Simulation summary

Within r2SCAN+rVV10, an O atom (in C4H10O2Si; bonded to C and Si; accepting an H bond from O; one of 2 alike) of the adsorbed product of the step O-H* + O-Si(OEt)3* → (O)2Si(OEt)2* + EtOH (earlier: Si(OEt)4 binds at O-H and loses OEt as EtOH) on hydroxylated α-Al2O3(0001), with 15.3 bridging OH per nm² (coverage 0.73 per nm²) (remark: the product may have lower forms) is found to have a d(O–C) of 1.44 angstrom, a d(O–Si) of 1.64 angstrom, a H···A contact length of the accepted hydrogen bond (D = O) of 1.91 angstrom and a Δz above the uppermost heavy atom of the adsorbate-free surface of 2.2 angstrom.